crystal & space group & case & functional & remark & result & observed \\
\hline
SrB2MnO6 & R-3 & N substituting for O, 1 in 24 & WC & doubtful: it includes the strain energy of another functional's geometry & energy of substitution 4.10 eV & - \\
Ba$_{3}$Ga$_{2}$Si$_{4}$ & C2/m & - & SOGGA & doubtful: it includes the strain energy of another functional's geometry & formation enthalpy -0.49 eV atom⁻¹ & - \\
Cs$_{4}$TlCl$_{5}$ & I4 & neutral native thallium interstitial, 40 atoms/cell & MS-PBEl & - & total magnetic moment per cell 1 μ_B; max. atomic spin moment m$_{s}$ 0.134 μ_B & - \\
ordered CdSn$_{0.5}$Ge$_{0.5}$PAs & C2 & - & r2SCAN & - & transverse acoustic velocity v$_{T}$ in polycrystalline form 2.465 km s⁻¹; Debye temperature (elastic) 278.6 K & - \\
MgZr$_{3}$Pt$_{2}$PdAl$_{2}$ & Amm2 & (010) surface, 12.4-Å-thick slab & PBEsol & - & γ$_{surf}$ 2.19 J/m^2 & - \\
Au6GeBi2 & P-3m1 & (0001) surface, 11.6 Å film & LDA & - & electronic density of states near the Fermi level (within about 0.2 eV) 0.384 states/eV per atom & - \\
CaB$_{2}$NbO$_{6}$ & R-3 & neutral niobium vacancy defect, 40-atom supercell, elemental reference states & r2SCAN-L & doubtful: it includes the strain energy of another functional's geometry & energy of formation 5.10 eV & - \\
HfPd$_{6}$Al & P4/mmm & - & r2SCAN+rVV10 & - & electronic density of states near the Fermi level (within about 0.4 eV) 0.409 states/eV per atom & - \\
TaW$_{3}$N$_{4}$ & Pmm2 & substitutional antimony on the tungsten site (site 2 of 3), 1 of 12 replaced & SCAN+rVV10 & doubtful: it includes the strain energy of another functional's geometry & energy of substitution 3.18 eV & - \\
zinc-blende ZnS & F-43m & Te substituting for S, 1 in 16 & LDA & - & calculated widest band gap in the vicinity of the Fermi level 1.961 eV; calculated energy of the lowest unoccupied state relative to the highest occupied state 1.961 eV & undoped ZnS (β, F-43m): band gap 3.6 eV (0 K) \\
Hf$_{4}$Cr$_{2}$CN$_{5}$ & P-3m1 & neutral native carbon interstitial, 48 atoms/cell & PBEsol+DMFT & - & largest lasting magnetic moment of any d shell in the paramagnetic regime 2.498 μ_B; maximum instantaneous local moment of a d shell 2.830 μ_B & - \\
Sc3C2Sb & P63/mmc & neutral Sc-on-Sb antisite, 36-atom cell & HISS & - & electronic density of states near the Fermi level (within about 0.4 eV) 0.271 states/eV per atom & - \\